First-principles data

compound; case; functional; remark; result
a-GaZnO (Ga:Zn = 1:2); O atom (neighbours Ga at 1.83 Å (which has 4 O), Zn at 1.91 Å (4 O), Zn at 1.91 Å (4 O)), defect-free cell from quench 7, reconstructed into a lower-energy geometry, 1 eV spectral smearing, energy scale anchored to the experimental peak of ZnO; r2SCAN with a full core hole; "not checked against measurements; a learned potential made the glass"; "peak cross-section of the O K-edge absorption (1st of 5 peaks) 0.85 Mb; peak cross-section of the O K-edge absorption (2nd of 5 peaks) 0.90 Mb; peak cross-section of the O K-edge absorption (3rd of 5 peaks) 0.97 Mb; peak cross-section of the O K-edge absorption (4th of 5 peaks) 0.71 Mb; peak cross-section of the O K-edge absorption (5th of 5 peaks) 0.41 Mb"
amorphous In-Zn oxide (In:Zn = 5:1); O atom (neighbours In at 2.09 Å (which has 5 O), In at 2.11 Å (6 O), In at 2.15 Å (6 O)), defect-free, quenched sample 4, 1 eV broadening, energy scale calibrated to ZnO's measured peak; LAK with a full core hole on r2SCAN geometries; "not checked against measurements; a learned potential made the glass"; "peak cross-section of the O K-edge absorption (1st of 2 peaks) 0.85 Mb; peak cross-section of the O K-edge absorption (2nd of 2 peaks) 0.81 Mb"